Computed values

Task: estimate the r2SCAN+rVV10 shifted to the HSE06 gap result for H3PO4 [P21/c].
Answer: long-wavelength index of refraction 1.52, high-frequency dielectric constant 2.30, real refractive index (589 nm) 1.52, birefringence in the long-wavelength limit 0.029, birefringence value (Δn) at λ = 589 nm 0.029 and Abbe number Vd 93
In the lab, it shows a refractive index of 1.505 (at 589 nm, greatest principal value).

Task: estimate the r2SCAN+rVV10 shifted to the HSE06 gap result for orthorhombic RbCeAuSe3 [Cmcm, No. 63].
Answer: long-wavelength index of refraction 2.73, high-frequency dielectric constant 7.47, real refractive index (589 nm) 3.47, birefringence in the long-wavelength limit 0.465, birefringence value (Δn) at λ = 589 nm 1.352 and direct absorption onset at α = 1 μm⁻¹ 1.79 eV

Q: What does r2SCAN+rVV10 shifted to the HSE06 gap give for tetragonal Cs2SnI5Cl [I4mm, No. 107]?
A: The long-wavelength index of refraction is 2.11, the high-frequency dielectric constant is 4.46, the real refractive index (589 nm) is 2.21, the birefringence in the long-wavelength limit is 0.057, the birefringence value (Δn) at λ = 589 nm is 0.120 and the direct absorption onset at α = 1 μm⁻¹ is 1.41 eV.

Task: estimate the r2SCAN+U shifted to the HSE06 gap result for monoclinic BaYCr2O8 [C2, No. 5].
Answer: long-wavelength index of refraction 2.04, high-frequency dielectric constant 4.17, real refractive index (589 nm) 1.08, birefringence in the long-wavelength limit 0.071, birefringence value (Δn) at λ = 589 nm 0.745 and direct absorption onset at α = 1 μm⁻¹ 1.79 eV

Q: What does r2SCAN+rVV10 shifted to the HSE06 gap give for monoclinic Li2SmHoTe4 [P2/m, No. 10]?
A: The long-wavelength index of refraction is 2.79, the high-frequency dielectric constant is 7.81, the real refractive index (589 nm) is 3.22, the birefringence in the long-wavelength limit is 0.135, the birefringence value (Δn) at λ = 589 nm is 0.275 and the direct absorption onset at α = 1 μm⁻¹ is 2.68 eV.

Task: estimate the r2SCAN+rVV10 shifted to the HSE06 gap result for K2AgCdBr5 [Cmc21].
Answer: long-wavelength index of refraction 1.86, high-frequency dielectric constant 3.45, real refractive index (589 nm) 1.90, birefringence in the long-wavelength limit 0.002, birefringence value (Δn) at λ = 589 nm 0.003 and Abbe number Vd 26

Task: estimate the r2SCAN+U+rVV10 shifted to the HSE06 gap result for Rb2MnI5 [I4mm].
Answer: long-wavelength index of refraction 3.44, high-frequency dielectric constant 11.8, real refractive index (589 nm) 1.40, birefringence in the long-wavelength limit 1.718, birefringence value (Δn) at λ = 589 nm 0.520 and direct absorption onset at α = 1 μm⁻¹ 0.44 eV

Task: estimate the r2SCAN+rVV10 shifted to the HSE06 gap result for tetragonal KBaUS4 [I4mm, No. 107].
Answer: long-wavelength index of refraction 2.31, high-frequency dielectric constant 5.35, real refractive index (589 nm) 2.55, birefringence in the long-wavelength limit 0.044, birefringence value (Δn) at λ = 589 nm 0.021 and direct absorption onset at α = 1 μm⁻¹ 2.41 eV

Q: What does r2SCAN shifted to the HSE06 gap give for fluorite neptunia?
A: The long-wavelength index of refraction is 2.28, the high-frequency dielectric constant is 5.20, the real refractive index (589 nm) is 2.40, the Abbe number Vd is 9.8, the direct absorption onset at α = 1 μm⁻¹ is 3.01 eV and the calculated offset of the absorption onset above the band gap is 0.30 eV.

Task: estimate the r2SCAN shifted to the HSE06 gap result for monoclinic BiCuTeO6 [P2/c, No. 13].
Answer: long-wavelength index of refraction 2.26, high-frequency dielectric constant 5.12, real refractive index (589 nm) 2.96, birefringence in the long-wavelength limit 0.291, birefringence value (Δn) at λ = 589 nm 0.713 and direct absorption onset at α = 1 μm⁻¹ 1.92 eV

Q: What does r2SCAN shifted to the HSE06 gap give for monoclinic K4RuO5 [C2, No. 5]?
A: The long-wavelength index of refraction is 1.88, the high-frequency dielectric constant is 3.53, the real refractive index (589 nm) is 1.98, the birefringence in the long-wavelength limit is 0.190, the birefringence value (Δn) at λ = 589 nm is 0.287 and the direct absorption onset at α = 1 μm⁻¹ is 2.69 eV.

Task: estimate the r2SCAN+rVV10 shifted to the HSE06 gap result for C17H10N4O5 [C2/c].
Answer: long-wavelength index of refraction 1.97, high-frequency dielectric constant 3.87, real refractive index (589 nm) 2.09, birefringence in the long-wavelength limit 0.479, birefringence value (Δn) at λ = 589 nm 0.574 and Abbe number Vd 7.3